First-principles data

Within r2SCAN, Sc4GeSe2 in #63 is found to have a net spin moment of 0.1 μB per atom.

Within r2SCAN, Na4Yb2GeP4 in #9 is found to have a net spin moment of 0.0 μB per atom.

Within r2SCAN, CrMnRh6 in #123 is found to have a net spin moment of 0.0 μB per atom.

Within r2SCAN, V12CrAl3 in #47 is found to have a net spin moment of 0.3 μB per atom.

ZnPd2AuO6 in #65 was studied in r2SCAN, where its net spin moment equals 0.0 μB per atom.

Within r2SCAN, Sr2NiRh3 in #166 is found to have a net spin moment of 0.0 μB per atom.

Within r2SCAN+rVV10, Ag2CuUCl8 in #10 is found to have a net spin moment of 0.0 μB per atom.

Within r2SCAN, La2Y3Pd2 in #12 is found to have a net spin moment of 0.1 μB per atom.

VFe14Ir in Cmmm was studied in r2SCAN, where its net spin moment equals 2.2 μB per atom.

Within r2SCAN+rVV10, CuC3N2H4Cl3 in P-1 is found to have a net spin moment of 0.0 μB per atom.

Within r2SCAN, BiFeOTe2 in #1 is found to have a net spin moment of 0.0 μB per atom.

C8H10CoN4O6S2 in #2 was studied in r2SCAN+rVV10, where its net spin moment equals 0.1 μB per atom.

Within r2SCAN+rVV10, NaNp2Cl8 in #2 is found to have a net spin moment of 0.6 μB per atom.

Within r2SCAN+U, Ag2CuFeO4 in #10 is found to have a net spin moment of 0.0 μB per atom.

Within r2SCAN, rhombohedral CuTi2S4 is found to have a net spin moment of 0.1 μB per atom.

NaCeNiS3 in Cmcm was studied in r2SCAN, where its net spin moment equals 0.0 μB per atom.